{"compound": "YSc2Zn", "space_group": "Immm, #71", "method": "DFT (r2SCAN)", "nearest neighbours (Sc–Zn) [Å]": 2.88, "nearest neighbours (Y–Zn) [Å]": 3.07}
{"compound": "LiCa2Pt4Si3", "space_group": "P-4m2", "method": "DFT (r2SCAN)", "nearest neighbours (Pt–Si) [Å]": 2.36, "nearest neighbours (Li–Pt) [Å]": 2.47, "nearest neighbours (Ca–Pt) [Å]": 3.14}